Simulation summary

Crystal	Symmetry	Case	Method	Remark	E_step per period along the step [meV]	E_step per unit length [meV/Å]
W	Im-3m, No. 229	step running along [0-11] that results from misorientation towards (100) on the (211) surface, obtained from the unreconstructed stepped (311) surface with single-layer steps and 7.3 Å terraces	RPBE on rescaled PBEsol geometries	the same calculation in r2SCAN+rVV10 missed its lab check; depends on the convention for the terraces' area, here their perpendicular projection	583	128.8